First-principles data

* LaCu3Ga4 in P4/mmm, neutral Cu-on-Ga antisite, 32-atom cell, from the pure elements: HSE06 (remark: doubtful: it includes the strain energy of another functional's geometry) formation energy 0.69 eV
* HfO$_{4}$Sn in #119, neutral vacant Sn site, pure-element reservoirs, 30-atom supercell: r2SCAN formation energy 12.24 eV
* Ba2CuBiO6 in I4/mmm, neutral Cu vacancy, 40-atom cell, from the pure elements: r2SCAN formation energy 4.89 eV
* CHfTeZr in #164, neutral vacant C site (next to 6 Zr), pure-element reservoirs, 32-atom supercell: OFR2 (remark: doubtful: it includes the strain energy of another functional's geometry) formation energy 3.18 eV
* IGZO (InGaZnO$_{4}$) in #160, neutral interstitial N atom, pure-element reservoirs, 28-atom supercell: PBEsol formation energy 4.66 eV
* MgIn12Sn3 in P4/mmm, neutral Mg-on-In antisite (site 4 of 5), 32-atom cell, from the pure elements: r2SCAN formation energy -0.27 eV
* KCu2BiCl6 in P-1, neutral Cu vacancy, 30-atom cell, from the pure elements: PET-OMat-S (machine-learned potential) formation energy 0.02 eV
* Fe7Co in I4/mmm, neutral Co vacancy, 32-atom cell, Co-rich: r²SCAN+rVV10 (remark: doubtful: it includes the strain energy of another functional's geometry) formation energy 2.93 eV
* Co$_{2}$Cu$_{5}$Ni in #25, neutral vacant Cu site (site 1 of 5), pure-element reservoirs, 32-atom supercell: PBEsol formation energy 1.27 eV
* AgCu$_{2}$ in #139, neutral vacant Ag site, in the copper-rich limit, using a cell of 27 atoms: AM05 (remark: doubtful: it includes the strain energy of another functional's geometry) formation energy 1.32 eV
* Ga$_{9}$SrZn$_{3}$ in #2, neutral native Sr interstitial, pure-element reservoirs, 26-atom supercell: SOGGA (remark: doubtful: it includes the strain energy of another functional's geometry) formation energy 0.04 eV
* silver antimony telluride (AgSbTe$_{2}$) in #164, neutral vacant Ag site (site 1 of 2), pure-element reservoirs, 36-atom supercell: MACE-MPA-0 (machine-learned potential) formation energy 0.42 eV
* Ti4Ir7Ge6 in Im-3m, neutral Ge-on-Ti antisite, 34-atom cell, from the pure elements: HSE06 (remark: doubtful: it includes the strain energy of another functional's geometry) formation energy 2.75 eV
* Ti3CuZn2 in P4/mmm, neutral Ti vacancy (next to 4 Cu, 4 Ti and 4 Zn), 24-atom cell, from the pure elements: optPBE-vdW (remark: doubtful: it includes the strain energy of another functional's geometry) formation energy 1.77 eV
* AgPt$_{2}$Se$_{3}$ in #164, neutral Se antisite on the Pt site (6-fold site), pure-element reservoirs, 36-atom supercell: mBEEF formation energy 1.63 eV
* RhRuTiZn in #99, neutral Ti antisite on the Ru site, pure-element reservoirs, 32-atom supercell: PET-MAD-S 1.6 (machine-learned potential) formation energy 0.69 eV
* Ga$_{3}$La$_{2}$Pt$_{4}$Si in #21, neutral vacant Ga site (5-fold site), pure-element reservoirs, 30-atom supercell: r2SCAN formation energy 2.14 eV
* Ta4IrCo in P4/mcc, neutral Co-on-Ir antisite, 24-atom cell, from the pure elements: r²SCAN+rVV10 formation energy 0.65 eV
* V5Se2S2 in C2/m, neutral V-on-Se antisite, 27-atom cell, from the pure elements: LDA (remark: doubtful: it includes the strain energy of another functional's geometry) formation energy 3.65 eV
* STeW, neutral vacant W site (12-fold site) in a sheet, pure-element reservoirs, 36-atom supercell: MACE-MPA-0 (machine-learned potential) formation energy 2.04 eV
* PtS$_{3}$SeSn in #12, neutral S antisite on the Se site, pure-element reservoirs, 48-atom supercell: vdW-DF-cx (remark: doubtful: it includes the strain energy of another functional's geometry) formation energy -0.37 eV
* CaLaPt4 in F-43m, neutral Ca vacancy, 24-atom cell, from the pure elements: MACE-MPA-0 (machine-learned potential) formation energy 1.64 eV
* Hf2Sn2S5Te3 in Cm, neutral Sn interstitial, 36-atom cell, from the pure elements: TM (remark: doubtful: it includes the strain energy of another functional's geometry) formation energy -0.40 eV
* ordered W$_{0.75}$Mo$_{0.25}$S$_{2}$ in #187, neutral S antisite on the Mo site, pure-element reservoirs, 48-atom supercell: rev-vdW-DF2 formation energy 5.90 eV
* Ta2TiPt2Se10 in P1, neutral Pt vacancy (site 1 of 2), 30-atom cell, from the pure elements: MACE-MPA-0 (machine-learned potential) (remark: doubtful: it includes the strain energy of another functional's geometry) formation energy 2.45 eV
* IrCoNi4Al6 in I4mm, neutral Co-on-Ni antisite (site 1 of 4), 24-atom cell, from the pure elements: LDA (remark: doubtful: it includes the strain energy of another functional's geometry) formation energy 0.13 eV
* AgF$_{6}$PdRb$_{2}$ in #139, neutral vacant F site (site 2 of 2), pure-element reservoirs, 30-atom supercell: SG4 (remark: doubtful: it includes the strain energy of another functional's geometry) formation energy 2.61 eV
* AlCaPt$_{2}$Sc in #119, neutral interstitial H atom, pure-element reservoirs, 25-atom supercell: r²SCAN+rVV10 (remark: doubtful: it includes the strain energy of another functional's geometry) formation energy -0.08 eV
* Ge$_{3}$RuV$_{12}$ in #47, neutral vacant vanadium site (site 3 of 5), pure-element reservoirs, 32-atom supercell: PBEsol formation energy 2.55 eV
* Co$_{7}$Fe$_{5}$Pt$_{2}$ in #12, neutral Fe antisite on the Co site (next to 6 Co, 7 Fe and 1 Pt), pure-element reservoirs, 28-atom supercell: MS1 (remark: doubtful: it includes the strain energy of another functional's geometry) formation energy 0.32 eV
* As$_{4}$Ca$_{3}$Pd$_{2}$ in #12, neutral Ca antisite on the Pd site, pure-element reservoirs, 36-atom supercell: r²SCAN+SOC (remark: doubtful: it includes the strain energy of another functional's geometry) formation energy 0.59 eV
* Cd$_{3}$Se$_{2}$Te$_{2}$Zn in #25, neutral vacant Te site (next to 2 Cd and 2 Zn), pure-element reservoirs, 32-atom supercell: HSE06 formation energy 2.69 eV